1. the reaction Al(CH3)F* → AlF* + CH3* on Rh(100): harmonic transition-state theory on RPBE//rev-vdW-DF2 (remark: no saddle was found on the path) log10 of the forward rate constant in s⁻¹ (200 °C) 12.9, log10 of the forward rate constant in s⁻¹ (300 °C) 13.0, log10 of the forward rate constant in s⁻¹ (400 °C) 13.0, log10 of the backward rate constant in s⁻¹ (300 °C, per site at unit coverages) 7.6